We ran r2SCAN ΔSCF on r2SCAN+rVV10 geometries on a surface Zr atom (bonded to 6 O, and to O of the adsorbate; 0.8 Å below the adsorbate-free surface's top heavy atom; one of 2 alike) beside reacted H2O2 (split into HO2 (on Zr) and H (on O)) on bare (-111) surface of monoclinic ZrO2 (surface coverage 0.75 nm⁻²) (remark: its lab check passed, but had no case like this; its calibration, in a metal, may not carry over; other products may be lower; less sure for a transition metal in a compound) and found that its Zr 3d5/2 binding energy (referenced to the vacuum level of the adsorbate-free surface, calibrated to one measured line) is 186.67 eV.